Simulation summary

DFT (r2SCAN) gives tetragonal Hf2NbSi2(110) [P4/mbm] (top layer half a plane of Si, then Hf) a work function φ of 4.28 eV. r²SCAN+rVV10 predicts that monoclinic Mg(NH3)(H5BN)2(100) [P21/c] (top layer half a plane of H, then N, from the bulk band edges) has an E_vac − E_VBM of 5.34 eV. DFT (r2SCAN) predicts that Heusler Co2TiAl(111) [Fm-3m] (top layer half a plane of Co, then Al and, on the other side, top layer half a plane of Co, then Ti) has a surface energy γ̄ (mean of top and bottom surfaces) of 2.91 J m⁻² and an average isotropic surface stress (positive = tensile) of 2.2 N/m. DFT (r2SCAN) predicts that a random mixed crystal of ZnSiP0.219As1.781 [I-42d] has a formation energy from the elements of -0.29 eV per atom. DD-RSH-CAM predicts that the O_i defect in berlinite (AlPO4) [P3121] has a (+/0) level relative to the valence band maximum of 3.53 eV, a donor ionization energy (+/0) of 7.39 eV, an acceptor ionization energy (0/-) of 6.30 eV, a (0/-) level's depth below the conduction band minimum of 4.63 eV, a (-/2-) level relative to the valence band maximum of 6.50 eV and a (-/2-) level's depth below the conduction band minimum of 4.43 eV. r²SCAN with HSE06 band edges predicts that interstitial Pr in NaPrO2 [I41/amd] (in the growth that favours it most) (remark: further charges may be stable) has a defect formation energy at the valence band maximum (q = +3) of -7.85 eV. DFT (r2SCAN) predicts that triclinic Sr16Cu8O23(1-10) [P-1] (top layer Sr8O8, then Cu8O7) has an E_surf of 0.70 J m⁻². r²SCAN+rVV10 predicts that monoclinic UGeSe4 [P2/m] has a χ (monolayer) of 5.56 eV, a layer thickness d (between outermost atomic centres) of 2.95 Å, a single-layer strain on separation from the parent crystal of 0.0 %, a stacking period per layer in the parent crystal of 5.97 Å and a shortest interlayer contact of 3.74 Å. hybrid DFT (HSE06) predicts that a random alloy of MgSi0.625Ge0.375P2 [I-42d] has a theoretical energy gap of 2.02 eV. r²SCAN with HSE06 band edges gives Si on Be's site in BeZnSi2As4 [I-4] (remark: further charges may be stable) an emission FWHM at 300 K for hole capture in charge state +1 of 0.29 eV. hybrid DFT (HSE06) gives the (103) surface of HfZrO4 [I41md] (ending in 2 O over 2 Hf (out of Hf3Zr), 2 O, 2 O and 2 O, from the bulk band edges) an E_vac − E_CBM of 3.14 eV. DFT (r2SCAN) gives the dilute B_Si defect in tetragonal Mo5Si3 a dissolution enthalpy under solute-saturated conditions of 0.73 eV and a solute-induced volume change of -6.3 Å³ per solute atom.